| compound | symmetry | theory | result |
|---|---|---|---|
| (111)-oriented Ta4NbRe3 surface | P4/mmm | PBEsol | surface energy 3.4 J/m² |
| SiS | Cmc2_1 | r2SCAN+D4 | lattice thermal conductivity along a at 300 K by the Boltzmann equation in r2SCAN 16.34 W/(m K); lattice thermal conductivity along b at 300 K by the Boltzmann equation in r2SCAN 0.98 W/(m K); lattice thermal conductivity along c at 300 K by the Boltzmann equation in r2SCAN 13.98 W/(m K); share of the heat-carrying phonons' scattering that is by four-phonon collisions at 300 K by the Boltzmann equation in r2SCAN 23.0 %; free path beyond which half of the heat is carried at 300 K by the Boltzmann equation in r2SCAN 18.2 nm; mean lattice thermal conductivity with one isotope of each element at 300 K by the Boltzmann equation in r2SCAN 10.56 W/(m K) |